DFT results

Task: estimate the DFT (r2SCAN) result for monoclinic Se$_4$Ta$_3$ (C2/m) (remark: doubtful: it includes the strain energy of another functional's geometry).
Answer: formation energy -0.75 eV per atom

Q: What does MACE-MPA-0 (machine-learned potential) give for HgCd2S2Se (P3m1)?
A: The formation energy is -0.48 eV per atom.